Crystal & Symmetry & Method & Result \\
\hline
monoclinic CaHPO$_3$·H$_2$O & P2$_1$/c & r2SCAN+rVV10 & closest H–O contact distance 0.98 angstrom; closest H–P contact distance 1.40 angstrom; closest P–O contact distance 1.52 angstrom; closest Ca–O contact distance 2.30 angstrom \\
monoclinic La$_3$RhPt & P2$_1$/m & r²SCAN & closest La–Rh contact distance 2.71 angstrom; closest La–Pt contact distance 3.07 angstrom \\
monoclinic La$_6$SbTe$_5$ & C2/m & r2SCAN+rVV10 & closest La–Sb contact distance 3.19 angstrom; closest La–Te contact distance 3.24 angstrom \\
rhombohedral TaNb$_3$(PO$_4$)$_6$ & R3 & r²SCAN & closest P–O contact distance 1.52 angstrom; closest Ta–O contact distance 1.95 angstrom; closest Nb–O contact distance 1.97 angstrom \\
orthorhombic Ca$_3$Cu & Pnma & r²SCAN & closest Ca–Cu contact distance 2.92 angstrom \\
trigonal LaAgZnAs$_2$ & P3m1 & r²SCAN & closest Zn–As contact distance 2.58 angstrom; closest Ag–As contact distance 2.62 angstrom; closest La–As contact distance 3.02 angstrom \\
tetragonal TiCo$_3$Ir$_2$Al$_2$ & P-4m2 & r²SCAN & closest Co–Al contact distance 2.52 angstrom; Co–Co nearest-neighbor distance 2.52 angstrom; closest Co–Ir contact distance 2.56 angstrom; closest Ir–Al contact distance 2.56 angstrom; closest Ti–Ir contact distance 2.57 angstrom \\
orthorhombic Hf$_2$TiN$_2$ & Pnma & r²SCAN & closest Ti–N contact distance 2.02 angstrom; closest Hf–N contact distance 2.20 angstrom \\
monoclinic Cu$_{13}$SnVAs$_2$S$_{16}$ & Cc & r²SCAN & closest V–S contact distance 2.21 angstrom; closest Cu–S contact distance 2.25 angstrom; closest As–S contact distance 2.26 angstrom; closest Sn–S contact distance 2.41 angstrom \\
tetragonal Hf$_2$TiIn & P4/mmm & r²SCAN & closest Hf–Ti contact distance 2.96 angstrom; closest Hf–In contact distance 3.05 angstrom \\
La3Pt3Zn & Cmcm & r²SCAN & closest Pt–Zn contact distance 2.63 angstrom; closest La–Pt contact distance 2.98 angstrom \\
rhombohedral Rb$_2$FeTe$_3$O$_{12}$ & R-3m & r²SCAN & closest Te–O contact distance 1.88 angstrom; closest Fe–O contact distance 1.91 angstrom; closest Rb–O contact distance 3.04 angstrom \\
rhombohedral Ni$_3$Ge$_2$S$_2$ & R-3m & r²SCAN & closest Ni–S contact distance 2.14 angstrom; closest Ni–Ge contact distance 2.57 angstrom; closest Ge–S contact distance 2.64 angstrom \\
CaCu9Zn2 & I41/amd & r²SCAN & closest Cu–Zn contact distance 2.45 angstrom; closest Ca–Cu contact distance 3.14 angstrom \\
tetragonal Zr$_3$ZnAl$_2$ & P4/mmm & r²SCAN & closest Zr–Zn contact distance 2.92 angstrom; closest Zr–Al contact distance 2.98 angstrom \\
Rh2HfSn & I4/mmm & r²SCAN & closest Rh–Hf contact distance 2.82 angstrom; closest Rh–Sn contact distance 2.82 angstrom \\
orthorhombic Ca$_2$FeO$_4$ & Cmce & r2SCAN+U & closest Fe–O contact distance 1.90 angstrom; closest Ca–O contact distance 2.26 angstrom \\
Mg3Si2As4 & C2/c & r²SCAN & closest Si–As contact distance 2.29 angstrom; closest Mg–As contact distance 2.76 angstrom \\
triclinic C$_{24}$H$_{30}$F$_8$N$_2$O$_6$ & P-1 & r2SCAN+rVV10 & closest H–N contact distance 1.01 angstrom; closest C–H contact distance 1.08 angstrom; closest C–F contact distance 1.35 angstrom; closest C–N contact distance 1.35 angstrom; closest C–O contact distance 1.42 angstrom \\
W2NI8 & P-1 & r2SCAN+U+rVV10 & closest W–N contact distance 1.83 angstrom; closest W–I contact distance 2.70 angstrom \\
monoclinic NiAuGa & C2/m & r²SCAN & closest Ni–Ga contact distance 2.43 angstrom; closest Au–Ga contact distance 2.60 angstrom \\
tetragonal La$_2$Pt$_4$AsP$_3$ & P-4m2 & r²SCAN & closest Pt–P contact distance 2.40 angstrom; closest Pt–As contact distance 2.48 angstrom; closest La–Pt contact distance 3.24 angstrom \\
monoclinic Y$_4$SnSb$_2$Se & P2/m & r2SCAN+rVV10 & closest Y–Se contact distance 3.01 angstrom; closest Y–Sn contact distance 3.02 angstrom; closest Y–Sb contact distance 3.06 angstrom \\
orthorhombic Ra$_2$CeS$_4$ & Pbam & r2SCAN+rVV10 & closest Ce–S contact distance 2.66 angstrom; closest Ra–S contact distance 3.18 angstrom \\